An inhibitor layer of aniline (bound by aniline → C6H6N* + H*, opening a bond of the surface) on Si(100)-(2×1), with one OH and one H on each dimer, and every OH on the same side of the row (1.18 nm² cell, 0.8 molecules per nm²) was studied in r2SCAN+rVV10 (remark: this layer may not form), where its E_HOMO − E_vac of the slab equals -4.75 eV and its LUMO energy of the slab relative to the vacuum level equals -3.16 eV. Within r2SCAN+rVV10, the etch step (*O)2Si(CH3)2 + H2O(g) → (*O)Si(CH3)2(OH) + *OH (H2O breaking the Si-O back bond) on amorphous SiO2 with 4.1 Si-CH3 per nm² (at the Si that starts bonded to O at 1.64, O at 1.65, C at 1.84 and C at 1.85 Å, whose 1.64 Å bond breaks, 1.45 nm² cell) (remark: one patch of a glass that a learned potential made; one site of one small amorphous model) is found to have a pre-reaction highest occupied energy level of the slab with respect to vacuum of -7.25 eV, a vacuum-aligned LUMO level of the starting slab of -1.11 eV and a change in surface-normal dipole per cell at the TS vs. the pre-reaction surface (outward positive) of 0.05 e Å.